Calculated properties

According to r2SCAN, LiNi4Zn8 [I4/mmm] has a density of 7.28 g/cm³, an energy above competing phases of 1 meV/atom, a cohesive energy of 2.68 eV/atom and a states at Fermi level of 0.38 per eV per atom.
At the r2SCAN level, Ti<sub>3</sub>SnC<sub>2</sub> MAX phase shows a density of 5.97 g/cm³, an energy above competing phases of -16 meV/atom, a cohesive energy of 6.32 eV/atom and a states at Fermi level of 0.33 per eV per atom. When it is measured, the density is 5.95 g/cm³ (theoretical density from lattice parameters).
According to r2SCAN, orthorhombic perovskite gadolinium orthogallate has a density of 8.14 g/cm³, an energy above competing phases of 24 meV/atom and a cohesive energy of 6.02 eV/atom.
At the r2SCAN level, orthorhombic YNi<sub>4</sub>Si [Cmmm, #65] shows a density of 7.32 g/cm³, an energy above competing phases of -55 meV/atom, a cohesive energy of 5.15 eV/atom and a states at Fermi level of 0.59 per eV per atom.